Computed values

- ordered Cu2GeSe1.5S1.5 (space group Pmm2, No. 25), Pmm2 order with 50% unlike pairs: OFR2 (remark: doubtful: it includes the strain energy of another functional's geometry) energy relative to the Pmm2 order with 56% unlike pairs 61.56 meV/atom